{"compound": "AgNaRaSiS4", "space_group": "C2, no. 5", "method": "PET-MAD-S 1.6 (machine-learned potential)", "remark": "doubtful", "ΔH_mix relative to RaAg2SiS4 (I222) and RaNa2SiS4 (I222) [meV/atom]": -10.23}